Calculated properties

At the HSE level, Ag substituting for Ti in Ruddlesden-Popper Sr2TiO4 (I4/mmm) (1 in 5) shows a calculated HOMO-LUMO energy gap ΔE_HL of 1.754 eV, a total magnetization of the cell of 1 Bohr magnetons and a largest local magnetic moment (spin contribution) of 0.405 Bohr magnetons.
At the DSH level, potassium tetrachloroaurate (No. 14) shows a calculated HOMO-LUMO energy gap ΔE_HL of 4.238 eV.
According to LDA, Sc at the Fe position (Sc_Fe) in iron trigallide (No. 136) (site fraction 1/8) has a calculated HOMO-LUMO energy gap ΔE_HL of 0.000 eV.
According to LDA, Ga5In2Sb7 (No. 119) has a calculated HOMO-LUMO energy gap ΔE_HL of 0.000 eV.
At the r2SCAN+rVV10 level, Sb at the Te position (Sb_Te) in bismuth oxytelluride (No. 139) (site fraction 1/5) shows a calculated HOMO-LUMO energy gap ΔE_HL of 0.000 eV.
According to GGA-PBEsol, the neutral Sn vacancy (V_Sn) (site 2 of 6) in ordered Sn0.375Ge0.4375Si0.1875 (No. 6) (32-atom host supercell) has a calculated HOMO-LUMO energy gap ΔE_HL of 0.000 eV.
According to HSE, Fe at the Ag position (Fe_Ag) (site 2 of 2) in Ag3PSe4 (No. 31) (site fraction 1/12) has a calculated HOMO-LUMO energy gap ΔE_HL of 0.509 eV, a total magnetization of the cell of 3 Bohr magnetons and a largest local magnetic moment (spin contribution) of 3.032 Bohr magnetons.
At the r²SCAN level, a neutral Ge-on-Cd antisite (Ge_Cd) in chalcopyrite cadmium germanium arsenide (32-atom host supercell) shows a calculated HOMO-LUMO energy gap ΔE_HL of 0.000 eV.
According to SG4, Ga4In4As3Sb5 (No. 1) has a calculated HOMO-LUMO energy gap ΔE_HL of 0.000 eV.
At the HSE level, the neutral Si vacancy (V_Si) (site 5 of 8) in GeSi11 (No. 42) (36-atom host supercell) (remark: doubtful: the moment doesn't fit the electron count, so bands are partly filled on this k-mesh) shows a calculated HOMO-LUMO energy gap ΔE_HL of 0.000 eV, a total magnetization of the cell of 1 Bohr magnetons and a largest local magnetic moment (spin contribution) of 0.186 Bohr magnetons.
According to GGA-PBEsol, ZnPd3O6 (No. 65) has a calculated HOMO-LUMO energy gap ΔE_HL of 0.156 eV.
At the HSEsol level, SnHgCuAgTe4 (No. 82) shows a calculated HOMO-LUMO energy gap ΔE_HL of 0.193 eV.
At the r²SCAN level, substitutional Mo (Mo_Si) in BC8 silicon (site fraction 1/64) (remark: doubtful: the moment doesn't fit the electron count, so bands are partly filled on this k-mesh) shows a calculated HOMO-LUMO energy gap ΔE_HL of 0.000 eV.
According to vdW-DF3-opt2, Te substituting for As (site 3 of 3) in Ga5AlAs3Sb3 (Cm) (1 in 9) has a calculated HOMO-LUMO energy gap ΔE_HL of 0.000 eV.
According to r²SCAN, N at the S position (N_S) (site 2 of 3) in enargite Cu3AsS4 (site fraction 1/16) has a calculated HOMO-LUMO energy gap ΔE_HL of 0.000 eV.
At the PBEsol+U level, Co at the Ni position (Co_Ni) in Ni2TiMgSb2 (No. 122) (site fraction 1/8) shows a calculated HOMO-LUMO energy gap ΔE_HL of 0.000 eV.
According to GGA-PBEsol, Au at the Zn position (Au_Zn) in Sn2Zn2As3Sb (No. 5) (site fraction 1/8) has a calculated HOMO-LUMO energy gap ΔE_HL of 0.000 eV.
According to HSE, I at the S position (I_S) in ordered HgS0.4Te0.6 (No. 119) (site fraction 1/10) has a calculated HOMO-LUMO energy gap ΔE_HL of 0.000 eV.
According to r2SCAN+rVV10, Tl substituting for Cd in AgCuCdSiS4 (I-4) (1 in 4) has a calculated HOMO-LUMO energy gap ΔE_HL of 0.000 eV.
At the GGA-PBEsol level, Ga substituting for Zn in Sr3Cu2Zn2Sb4 (P-3m1) (1 in 6) shows a calculated HOMO-LUMO energy gap ΔE_HL of 0.000 eV.
At the rVV10 level, the neutral Ga vacancy (V_Ga) (site 2 of 3) in ordered Ga0.75Al0.25Se (No. 186) (48-atom host supercell) shows a calculated HOMO-LUMO energy gap ΔE_HL of 0.000 eV.
At the HSE level, the neutral K vacancy (V_K) (6-fold site) in Cu2K3O4 (No. 63) (36-atom host supercell) shows a calculated HOMO-LUMO energy gap ΔE_HL of 1.913 eV, a total magnetization of the cell of 3 Bohr magnetons and a largest local magnetic moment (spin contribution) of 0.683 Bohr magnetons.
At the HSE level, N at the O position (N_O) (site 1 of 3) in Al3TmB4O12 (No. 155) (site fraction 1/24) shows a calculated HOMO-LUMO energy gap ΔE_HL of 3.747 eV, a total magnetization of the cell of 5 Bohr magnetons and a largest local magnetic moment (spin contribution) of 1.983 Bohr magnetons.
At the HSE level, Ru substituting for Nb in Sr2AlNbO6 (Fm-3m) (1 in 4) shows a calculated HOMO-LUMO energy gap ΔE_HL of 2.685 eV, a total magnetization of the cell of 3 Bohr magnetons and a largest local magnetic moment (spin contribution) of 2.081 Bohr magnetons.